DFT results

r2SCAN+rVV10 gives NbTlCsCl$_{6}$ (C2/c) a Nb–Cl nearest-neighbor distance of 2.40 Å, a Tl–Cl nearest-neighbor distance of 3.01 Å and a Cs–Cl nearest-neighbor distance of 3.34 Å.
DFT-r2SCAN gives Ru$_{3}$FeSi$_{2}$ (P4/mmm) a Ru–Si nearest-neighbor distance of 2.48 Å and a Fe–Ru nearest-neighbor distance of 2.60 Å.
r2SCAN+rVV10 predicts that C$_{10}$H$_{10}$CrO$_{5}$S (P-1) has a H–C nearest-neighbor distance of 1.09 Å, a C–O nearest-neighbor distance of 1.15 Å, a minimum C–C interatomic distance of 1.49 Å, a C–S nearest-neighbor distance of 1.67 Å and a Cr–C nearest-neighbor distance of 1.87 Å.
r2SCAN+U gives MoCoSr$_{2}$O$_{6}$ (P2$_{1}$/c) a Mo–O nearest-neighbor distance of 1.92 Å, a Co–O nearest-neighbor distance of 2.08 Å and a Sr–O nearest-neighbor distance of 2.54 Å.
DFT-r2SCAN gives NiCeAs$_{2}$ (I4/mmm) a Ni–As nearest-neighbor distance of 2.37 Å, a minimum As–As interatomic distance of 2.85 Å and a Ce–As nearest-neighbor distance of 3.05 Å.
DFT-r2SCAN gives PtPd$_{12}$La$_{4}$ (Im-3m) a Pd–Pt nearest-neighbor distance of 2.62 Å, a minimum Pd–Pd interatomic distance of 2.75 Å and a La–Pd nearest-neighbor distance of 3.05 Å.
r2SCAN+rVV10 predicts that Ag$_{2}$Sb$_{3}$Te$_{3}$Se$_{2}$ (I4/mmm) has a Sb–Se nearest-neighbor distance of 2.60 Å, an Ag–Se nearest-neighbor distance of 2.68 Å and a Sb–Te nearest-neighbor distance of 3.11 Å.
DFT-r2SCAN predicts that Mn$_{2}$Ca$_{3}$N$_{4}$ (Pnna) has a Mn–N nearest-neighbor distance of 1.82 Å and a Ca–N nearest-neighbor distance of 2.40 Å.
DFT-r2SCAN gives CuSc$_{2}$N (Cmcm) a Sc–N nearest-neighbor distance of 2.18 Å and a minimum Cu–Cu interatomic distance of 2.55 Å.
DFT-r2SCAN gives InTl$_{2}$CsF$_{6}$ (R-3m) an In–F nearest-neighbor distance of 2.09 Å, a Tl–F nearest-neighbor distance of 2.64 Å and a Cs–F nearest-neighbor distance of 2.97 Å.
DFT-r2SCAN gives NbTi$_{4}$SiSb$_{2}$ (I4/mcm) a minimum Nb–Nb interatomic distance of 2.59 Å, a minimum Si–Si interatomic distance of 2.59 Å, a Ti–Si nearest-neighbor distance of 2.65 Å and a Ti–Sb nearest-neighbor distance of 2.75 Å.
r2SCAN+U+rVV10 gives MnPbSrBr$_{6}$ (P-31c) a Mn–Br nearest-neighbor distance of 2.70 Å, a Sr–Br nearest-neighbor distance of 3.02 Å and a Pb–Br nearest-neighbor distance of 3.03 Å.
DFT-r2SCAN predicts that W$_{2}$SrBaO$_{8}$ (I-4m2) has a W–O nearest-neighbor distance of 1.78 Å, a Sr–O nearest-neighbor distance of 2.60 Å and a Ba–O nearest-neighbor distance of 2.63 Å.
r2SCAN+rVV10 predicts that KCaNpCl6 (P-31c) has a Ca–Cl nearest-neighbor distance of 2.73 Å, a Np–Cl nearest-neighbor distance of 2.75 Å and a K–Cl nearest-neighbor distance of 3.11 Å.
DFT-r2SCAN predicts that U6ON5 (C2/m) has a U–N nearest-neighbor distance of 2.43 Å and a U–O nearest-neighbor distance of 2.46 Å.
DFT-r2SCAN gives CuBaNaO$_{2}$ (P2/c) a Cu–O nearest-neighbor distance of 1.81 Å, a Na–O nearest-neighbor distance of 2.42 Å and a Ba–O nearest-neighbor distance of 2.72 Å.